Pt2Si (I4/mmm, no. 139), pure shear stress on the (010) plane in the [100] direction by r²SCAN (remark: this method missed its lab check) -> τ_ideal/G 0.038
SiO2 (P41212, no. 92), α-cristobalite structure, shear system (001)[010], remaining stresses zero by r²SCAN (remark: this method missed its lab check; the functionals may not fail in the same way) -> τ_ideal/G 0.059